Simulation summary

## gas-phase dissociative electron attachment e⁻ + CrCp(CO)(NO) → CrCp(NO)⁻ + CO
PBE0-D3(BJ)//ωB97X-D3(BJ) results
remark: not checked against measurements
thermodynamic threshold energy at 0 K: 0.09 eV

## homogeneous gas reaction in which MoI4 and SiH(CH3)3 swap ligands to yield MoHI3 and SiI(CH3)3
transition-state theory with Eckart tunneling on ωB97M-V//ωB97X-D3(BJ) results
remark: not checked against measurements
base-10 logarithm of the high-pressure-limit probability of reaction per collision at 100 °C: -15.3
base-10 logarithm of the high-pressure-limit probability of reaction per collision at 200 °C: -13.2
base-10 logarithm of the high-pressure-limit probability of reaction per collision at 300 °C: -11.9
base-10 logarithm of the high-pressure-limit probability of reaction per collision at 400 °C: -10.9

## an antiparallel bilayer of CdI2-type ZnBr2 on GaSe with its upper layer shifted 5/12 of the cell's long diagonal from AbbA AcB stacking, sites lettered from the bottom, anions in capitals, strained to a common lattice, AbbA BaC is at 1/3
r2SCAN+rVV10 results
remark: not checked against measurements
E_rel (reference stacking: AbbA BaC): 6.87 meV per unit cell
interlayer spacing d (between the facing atomic planes): 3.376 Å
electrostatic potential jump from the vacuum below to the vacuum above: 66.7 mV

## HfZrO4 (HZO) (space group Pc, #7), tantalum atom occupying a hafnium lattice site next to a lanthanum atom occupying a zirconium lattice site, polar orthorhombic phase, Hf and Zr in alternate (001) planes, charge -1, spin 1/2, about C1 symmetry, nucleus: Ta with 7 O at 1.93 to 2.30 Å, part of the defect and with the most spin
hybrid DFT (HSE06) results
net spin within the atom's Voronoi cell: 0.689 electrons
Ns↑ − Ns↓ in the atom's PAW sphere: 0.083 electrons
Np↑ − Np↓ in the atom's PAW sphere: 0.001 electrons
integrated d spin density inside the atomic PAW sphere: 0.684 electrons
f-orbital spin population in the atom's PAW sphere: 0.001 electrons

## reaction Ni(CH2CHCH2)(Cp)* → Ni(CH2CCH2)(Cp)* + H* on Ni-terminated δ-Ni2Si(100) (axes b < a < c) precovered with 7.6 H per nm², slab area 1.05 × 10⁻¹⁴ cm² per cell
rev-vdW-DF2 results
remark: this method missed its lab check on clean surfaces' barriers; the layer rearranges into a higher form than its reference, and a lower one may exist; an adsorbate's ring lies on the surface, and has nearly left its metal; the surface itself rearranges; only an estimate, as no saddle converged
forward activation barrier from the adsorbed reactant: 0.97 eV

## β-Ga2O3 (space group C2/m), Ti on Ga's site next to a vacancy of Ga, in its lowest form at each charge
DFT (r2SCAN) results
remark: not checked against measurements
ΔV_rel (q = -2, EF = EV): 2.9 Å³
relaxation volume for q = -2, EF at the CBM: -11.5 Å³
dE_f/dε_∥ ((001) biaxial strain, tension positive, charge state -2, EF = E_VBM): 38 meV/%
strain sensitivity of the charged-state formation energy at the VBM, q = -2, uniaxial tensile stress along [100], signed per unit tensile strain: -85 meV/%

## CH2OH adsorbed on Ru(0001) precovered with 2.5 acac per nm², 1.59 nm² cell, acac: acetylacetonate
rev-vdW-DF2 results
closest C(ads)–Ru(surf) contact: 2.15 Å
closest O(ads)–Ru(surf) contact: 2.22 Å
longest intra-adsorbate C-H bond length: 1.14 Å
r(C–O) within the adsorbate: 1.45 Å
r(O–H) within the adsorbate: 1.04 Å

## amorphous Ga-Zn-O with Ga:Zn = 1:2, O atom (bonded to 1 Ga and 2 Zn at 1.80 to 1.92 Å), pristine structure from quench run 5
DFT (r2SCAN) results
remark: such values missed their lab check; a learned potential made the glass
oxygen-17 quadrupolar coupling C_Q: 4.44 MHz
asymmetry parameter of the nuclear quadrupole interaction: 0.86

## m-hafnium oxide, tin atom occupying a hafnium lattice site next to a tin atom occupying a hafnium lattice site, charge -1, spin 1/2, about C1 symmetry, nucleus: Hf with 7 O at 2.06 to 2.24 Å, 4.0 Å from the atom with the most spin
PBEsol on HSE06 geometries results
remark: this charge is never the stable one; the isotropic part lacks core polarization
isotropic hyperfine coupling constant of ¹⁷⁷Hf: 10.9 MHz
dipolar ¹⁷⁷Hf hyperfine coupling constant T (A∥ = a_iso + 2T): 0.96 MHz

## clean Ta(110), surface Ta atom (bonded to 10 Ta, and to Cl and Si of the adsorbate; 0.1 Å above the adsorbate-free surface's top heavy atom; Ta-Ta 2.81 to 3.39 Å, Ta-adsorbate Cl 2.60 Å, Ta-adsorbate Si 2.82 Å) beside reacted SiHCl3 (split into ClSi (on Ta), H (on Ta) and 2 × Cl (on Ta)), at a coverage of 0.81/nm²
r2SCAN on r2SCAN+rVV10 geometries results
remark: other products may be lower
Bader atomic charge q(Ta) in the electronic ground state: 0.36 e
Bader charge of Ta with the core hole (hole charge included): -0.36 e

## H/Si(100)-(2×1) at 1 ML coverage (one H on each dimerized Si), band of the Mo-Si stretch of Si bonded to Mo and three Si (mixed with the motion of the slab's own bonds; one mode per cell) at the reacting site after the step Si-H* + Mo(NtBu)2(NMe2)2 → Si-Mo(NtBu)2(NMe2)* + HNMe2, computational cell 1.2 nm² in area
rev-vdW-DF2 results
remark: the product may have lower forms
harmonic wavenumber: 376 1/cm

## α-cristobalite SiO2(101) slab bearing 4.9 single silanols (≡Si-OH) per square nanometer of surface, band of the symmetric N-H stretch of NH2 bonded to Hf and N (one mode per cell) at the reacting site after the step O-HfCl3* + N2H4 → O-HfCl2(NHNH2)* + HCl (earlier: HfCl4 binds at O-H and loses Cl as HCl), computational cell 1.6 nm² in area
DFT (PBEsol) results
remark: not checked against measurements; another conformer than in r2SCAN+rVV10; the product may have lower forms
infrared intensity per cell for polarization perpendicular to the surface: 0.8 km/mol

## the reaction MoO2Br2* → MoOBr2* + O* on Si-terminated Mo3Si(110) precovered with 7.4 CH3 per nm², 1.35 nm² cell
optB88-vdW//rev-vdW-DF2 results
remark: the same calculation in rev-vdW-DF2 missed its lab check on clean surfaces' barriers; the layer has a lower arrangement that the search missed; the layer rearranges into a higher form than its reference, and a lower one may exist
apparent activation barrier, referenced to the gas-phase reactant: -0.49 eV
ETS(covered) − ETS(clean), both relative to the gas phase: 2.09 eV

## aqueous cleavage of the Si-Si bond of SiH(OSiH3)(SiH3)-SiH3 (a cluster model of silicon's native oxide) by water (helped by H3PO4), 3 additional explicit waters, etchant concentration 1 mol/L, associative mechanism, alternative to the lowest-energy path located
ωB97M-V/SMD//B3LYP-D4 results
remark: this method missed its lab check
Gibbs energy of activation at 25 °C taken as the largest increase from the reactants or any preceding minimum: 126.5 kJ mol⁻¹

## titanium aluminum nitride TiAlN2 (space group I4_1/amd, #141), vacancy-mediated migration of rhodium, ordered alloy, substitutional on the N site, paired with a N vacancy
DFT (r2SCAN) results
Bader charge of Rh in the lowest-energy configuration: -2.24 e
local magnetic moment on Rh in the most stable configuration: 0.02 μB
ground-state relaxation volume: 15.1 Å³
closest Rh-Al contact in the lowest-energy structure: 2.16 Å
closest Rh-Ti contact in the lowest-energy structure: 2.25 Å
closest Rh-N contact in the lowest-energy structure: 2.74 Å

## amorphous InGaZnO4 (cooled at 270 K/ps), In atom (bonded to 5 O; 3.35 Å from the defect) (the lower in coupling of 2 such) at an O vacancy with one H 4.6 Å away (charge +1; as H on metal; the missing O was bonded to 1 In and 3 Zn; the metals nearest to the vacant site are Zn at 1.9 Å, Zn at 2.3 Å, In at 2.6 Å, Zn at 2.9 Å and Ga at 3.2 Å)
DFT (r2SCAN) results
remark: such values missed their lab check, which had only other elements; a learned potential made the glass; includes a lasting rearrangement of the glass
¹¹⁵In quadrupolar coupling constant C_Q: -157 MHz
asymmetry parameter of the nuclear quadrupole interaction: 0.89

## single Mn adatom on the Ti(0001) surface
r2SCAN+rVV10 results
remark: this method missed its lab check on metal adatoms; functionals disagree on its spin
adsorption energy referenced to the isolated gas-phase atom (negative if bound): -3.083 eV

## gas-phase abstraction Ru(chd)(CO)3 + Br → Ru(cyclo[CH2CHCHCHCHCH])(CO)3 + HBr, chd: 1,3-cyclohexadiene
ωB97X-D3(BJ) results
molar reaction entropy ΔrS at T = 298 K and p = 1 bar: 45.2 J/(mol K)
change in zero-point energy on reaction: -21.2 kJ mol⁻¹

## amorphous In-Zn-O with In:Zn = 1:2, O atom (of a hydroxyl; neighbours Zn at 2.05 Å (which has 4 O), Zn at 2.10 Å (5 O), In at 2.30 Å (6 O); H at 0.969 Å; 0.97 Å from the defect) at interstitial H (charge +1; as a hydroxyl; nearest metals Zn at 2.4 Å, Zn at 2.5 Å, Zn at 2.6 Å, Zn at 2.7 Å and In at 2.7 Å), 1 eV smearing, energy calibration from the experimental ZnO peak position
r2SCAN with a full core hole results
remark: not checked against measurements; a learned potential made the glass
O K-edge absorption cross section at the 1st of 3 peaks: 1.27 Mb
O K-edge absorption cross section at the 2nd of 3 peaks: 1.02 Mb
O K-edge NEXAFS cross section at the 3rd of 3 maxima: 0.54 Mb

## Mo3Al intermetallic (space group Pm-3n, #223), vacancy-mediated migration of tin, Mo-substitutional, in a pair with V_Mo, rich limits at Δμi = 0 or zero vacancy formation energy, whichever is reached first, without other compounds
DFT (r2SCAN) results
remark: this method missed its lab check; an upper bound; diffusion in real samples may be far faster
activation energy of diffusion with equilibrium vacancies, Mo-rich: 5.86 eV
activation energy of diffusion with equilibrium vacancies, Al-rich: 5.52 eV

## the reaction H2O* + Cl* → HCl* + OH* on Mo(321) precovered with 7.2 Cl per nm², 1.11 nm² cell
rev-vdW-DF2 results
remark: this method missed its lab check on clean surfaces' barriers
ETS − EIS, with the reactants adsorbed separately as the initial state: 0.84 eV
activation energy of the reverse reaction from the separately adsorbed products: 0.10 eV

## Si-Si bond cleavage in Si(OH)3-SiF3 (a cluster model of silicon) by HF in aqueous solution, 3 additional explicit H₂O, etchant at 1 mol L⁻¹, associative reaction path
LC-ωPBE-D3(BJ)/SMD//B3LYP-D4 results
remark: this method missed its lab check; the change with temperature is unreliable
decadic logarithm of the Eyring–Polanyi rate per bond in s⁻¹ at 80 °C with etchant at 1 mol dm⁻³: 3.3

## (100) surface of Si0.5Ge0.5 in the 2×1 reconstruction with one H at each end of every dimer, etch step (*Ge)(*Si)(*SiH)GeF + HF(g) + H2O(g) → (*Ge)(*SiH)GeF2 + *SiH + H2O(g) (HF breaking the Ge-Si back bond, with H2O as the proton's relay), Ge with F at 1.77 Å, Si at 2.40 and 2.47 Å and Ge at 2.44 Å in the initial state, 2.40 Å bond ruptured, 1.22 nm² per cell
RPBE//r2SCAN+rVV10 results
remark: r2SCAN+rVV10 missed its lab check on barriers; one random arrangement of the alloy
activation energy from the adsorbed state: 2.03 eV
saddle-point energy relative to the separated-reactant asymptote: 1.57 eV
reverse activation energy relative to the adsorbed products: 1.29 eV

## HCOOH* decomposition to HCOO* and H* on the (111) face of rhodium carrying 1.9 acetylacetonate groups per square nanometer, 1.57 nm² cell, acac: acetylacetonate
RPBE//rev-vdW-DF2 results
remark: the clean surface's value is doubtful; the clean surface's cell may differ in width
ETS(covered) − ETS(clean), both relative to the gas phase: 0.10 eV